First-principles data

DFT-LDA run on pseudobrookite Ti2MgO5(0 0 1) surface, t_film = 5.1 Å (remark: doubtful: it includes the strain energy of another functional's geometry) finished: surface formation energy = 1.7 J m-2